First-principles data

r²SCAN+rVV10 run on Rb2AgBr3Cl (Amm2, no. 38), neutral V_Ag, 28-atom simulation cell, with respect to the elemental phases (remark: doubtful: it includes the strain energy of another functional's geometry) finished: E_form = 2.0 eV
DFT (PBEsol) run on Y6Rh5Ga (C2/m, no. 12), neutral V_Y (next to 2 Ga, 6 Rh and 6 Y), 24-atom simulation cell, with respect to the elemental phases finished: E_form = 1.7 eV
HSE06 hybrid DFT run on AuSnAs (P1, no. 1), neutral As_Au, 36-atom simulation cell, with respect to the elemental phases (remark: doubtful: it includes the strain energy of another functional's geometry) finished: E_form = 1.3 eV
r²SCAN+SOC run on Ba2Mg4Sn3Bi (P-4m2, no. 115), neutral V_Sn (5-fold site), 30-atom simulation cell, with respect to the elemental phases (remark: doubtful: it includes the strain energy of another functional's geometry) finished: E_form = 2.8 eV
HSE06+D3(BJ) run on Ge3As2P (C2/m, no. 12), neutral V_Ge (next to 3 As and 1 Ge), 36-atom simulation cell, with respect to the elemental phases (remark: doubtful: it includes the strain energy of another functional's geometry) finished: E_form = 3.4 eV
HSE06 hybrid DFT run on Ta2NbW3 (Cmmm), neutral W-on-Ta antisite (site 2 of 3), 36-atom cell, from the pure elements (remark: doubtful: it includes the strain energy of another functional's geometry) finished: E_form = -0.1 eV
r²SCAN+rVV10 run on Ga6AlN7 (Cm, no. 8), neutral V_Ga (site 1 of 6), 28-atom simulation cell, with respect to the elemental phases finished: E_form = 7.6 eV
DFT-LDA run on WPt2Ni2 (C2/m, no. 12), neutral H_i, 30-atom simulation cell, with respect to the elemental phases (remark: doubtful: it includes the strain energy of another functional's geometry) finished: E_form = -0.3 eV
HSE06 hybrid DFT run on IrCuB (Fdd2, no. 43), neutral Cu_i, 24-atom simulation cell, with respect to the elemental phases (remark: doubtful: it includes the strain energy of another functional's geometry) finished: E_form = 1.6 eV
rev-vdW-DF2 run on AgGeTaO5 (C2/c, no. 15), neutral H_i, 32-atom simulation cell, with respect to the elemental phases (remark: doubtful: it includes the strain energy of another functional's geometry) finished: E_form = 1.4 eV
HSE06 hybrid DFT run on Pb7S2Se5 (C2/m, no. 12), neutral V_Pb (site 1 of 4), 42-atom simulation cell, with respect to the elemental phases (remark: doubtful: it includes the strain energy of another functional's geometry) finished: E_form = 2.5 eV
DFT (PBEsol) run on La2Pt4AlSi3 (C222, no. 21), neutral Al_i, 30-atom simulation cell, with respect to the elemental phases finished: E_form = 2.0 eV